Computed values

Formula	Space group	System	Theory	Remark	Result
Cu4 Ni1 Rh1 (110) surface	P4/mmm	slab thickness = 5.4 Å	PBEsol	-	DOS spin polarization near E_F -22.72 %; highest spin moment of any atom 0.425 μ_B
Fe5 Ni1 Pd2 Pt2 (110) surface	P4mm	slab thickness = 5.6 Å	HSE06	doubtful	DOS spin polarization near E_F -29.70 %
alpha-Pt₂Si	-	manganese dopant on a silicon site (Mn_Si), site fraction 1/8	r²SCAN+rVV10	-	DOS spin polarization near E_F 0.29 %; net spin magnetisation per cell 4.698 μ_B; highest spin moment of any atom 4.000 μ_B
Ni6 Sn1 Zn1	P6̄m2	silver dopant on a nickel site (Ag_Ni) (site 2 of 2), site fraction 1/18	r2SCAN	doubtful	DOS spin polarization near E_F -36.12 %; net spin magnetisation per cell 3.644 μ_B